{"compound": "ordered YInSe0.5S2.5", "space_group": "Cm, No. 8", "method": "optB88-vdW", "remark": "doubtful: it includes the strain energy of another functional's geometry", "formation energy [eV/atom]": -1.47}
{"compound": "Ca2CdPBi", "space_group": "Cmc21, No. 36", "method": "SOGGA", "remark": "doubtful: it includes the strain energy of another functional's geometry", "formation energy [eV/atom]": -0.74}
{"compound": "Ba4Hf3Se10", "space_group": "I4/mmm, No. 139", "method": "SevenNet-l3i5 (machine-learned potential)", "formation energy [eV/atom]": -1.67}
{"compound": "Mg2LaAu2Ga2", "space_group": "R-3m, No. 166", "method": "PET-MAD-S 1.6 (machine-learned potential)", "formation energy [eV/atom]": -0.68}
{"compound": "MgIn2ZrN4", "space_group": "Pmm2", "method": "LAK", "remark": "doubtful: it includes the strain energy of another functional's geometry", "formation energy [eV/atom]": -0.74}
{"compound": "FeCoSi", "space_group": "P63/mmc, No. 194", "method": "WC", "remark": "doubtful: it includes the strain energy of another functional's geometry", "formation energy [eV/atom]": -0.41}
{"compound": "Y2NiPtGa4Al8", "space_group": "I4/mmm, No. 139", "method": "r2SCAN", "formation energy [eV/atom]": -0.63}
{"compound": "ordered ReSe1.25Te0.75", "space_group": "P3m1, No. 156", "method": "rev-vdW-DF2", "remark": "doubtful: it relaxed to a cell whose proportions differ from the given one's by over 8%", "formation energy [eV/atom]": 0.05}
{"compound": "Mg4ZrAg5", "space_group": "P4/mmm", "method": "HSE06", "remark": "doubtful: it includes the strain energy of another functional's geometry", "formation energy [eV/atom]": -0.17}
{"compound": "UNi2Al3", "space_group": "P6/mmm, No. 191", "method": "PBEsol", "remark": "not the ground state", "formation energy [eV/atom]": -0.37}
{"compound": "ordered Mg0.5Zn0.5ZrPt2", "space_group": "R-3m, No. 166", "system": "R-3m site ordering, fraction of unlike pairs = 50%", "method": "SevenNet-0 (machine-learned potential)", "formation energy [eV/atom]": -0.85}
{"compound": "RbKNaP", "space_group": "P63mc, No. 186", "method": "r2SCAN", "formation energy [eV/atom]": -0.38}